Simulation summary

Formula	Space group	Case	Method	Remark	Defect formation enthalpy ΔH_f [eV]
Ca2Zn3Ga4Sn intermetallic	P-4m2	neutral tin-on-calcium antisite defect, supercell size: 30 atoms, reference: pure elements	DFT-r2SCAN	-	2.7
Mg3Y4Ir intermetallic	P4/mmm	neutral yttrium-on-iridium antisite defect, supercell size: 32 atoms, reference: pure elements	PET-MAD-S 1.6 (machine-learned potential)	-	2.9
MoIn2SbO8	Cmmm	neutral vacant oxygen site (next to 1 Mo), supercell size: 24 atoms, reference: pure elements	optPBE-vdW	not the ground state; doubtful: it includes the strain energy of another functional's geometry	4.0
barium calcium gold arsenide BaCaAu2As2	P-3m1	neutral calcium-on-barium antisite defect, supercell size: 24 atoms, reference: pure elements	vdW-DF3-opt1	doubtful: it includes the strain energy of another functional's geometry	0.7
lanthanum rhodium silicide La2RhSi3	P6/mmm	neutral vacant rhodium site, supercell size: 24 atoms, reference: pure elements	SevenNet-0 (machine-learned potential)	-	1.9
Sr3SSe2	P-3m1	neutral S vacancy, 24-atom cell, from the pure elements	DFT-PBEsol	-	4.8
barium calcium tantalum oxide BaCaTa2O6	P4/mmm	neutral vacant tantalum site, supercell size: 40 atoms, reference: pure elements	rev-vdW-DF2	doubtful: it includes the strain energy of another functional's geometry	0.0
CoNi2 intermetallic	Immm	neutral vacant nickel site, Ni-rich limit, 27-atom supercell	r2SCAN+rVV10	doubtful: it includes the strain energy of another functional's geometry	1.8
Nb3WAl2C2	P3m1	neutral N interstitial, 32-atom cell, from the pure elements	r2SCAN+rVV10	doubtful: it includes the strain energy of another functional's geometry	-1.6
In4AlP4Sb	Cm	neutral aluminum self-interstitial, supercell size: 30 atoms, reference: pure elements	r2SCAN+D3(BJ)	doubtful: it includes the strain energy of another functional's geometry	2.6
tantalum tungsten tin sulfide TaW2SnS8	Imm2	neutral fluorine in an interstitial position, supercell size: 24 atoms, reference: pure elements	rVV10	doubtful: the cells may differ in a second way, such as a distortion that only some of them made, so their differences needn't come from the stated change	-1.9
Y4Bi3 intermetallic	I-43d	neutral bismuth self-interstitial, Y-rich limit, 28-atom supercell	DFT-r2SCAN	-	5.2
In4Ga2P3As3	P-4m2	neutral indium-on-gallium antisite defect, supercell size: 24 atoms, reference: pure elements	DFT-PBEsol	doubtful	0.2
RuSbP	Pmn21	neutral Sb vacancy, 24-atom cell, from the pure elements	DFT-HSE06	doubtful: it includes the strain energy of another functional's geometry	2.7
yttrium gold silicide YAuSi	P63mc	neutral vacant silicon site, supercell size: 24 atoms, reference: pure elements	DFT-r2SCAN	-	2.0
LaZr2NbO8	C2	neutral O vacancy (3-fold site), 24-atom cell, from the pure elements	DFT-r2SCAN	-	5.7